r2SCAN predicts that the Al 2p core level of cubic In7AlP8 (F-43m, cubic) (reference: aluminium, in space group 225) has a binding energy from the valence band top of 72.99 eV, a binding energy shift of 0.29 eV, an initial state part of the shift of -0.43 eV and a screening part of the shift of 0.72 eV.
r2SCAN gives the Zr 3d core level of tetragonal Ba4Zr3TiO12 (I4mm, tetragonal) (reference: zirconium, in space group 194) a binding energy from the valence band top of 179.23 eV, a binding energy shift of 0.43 eV, an initial state part of the shift of -1.75 eV and a screening part of the shift of 2.18 eV.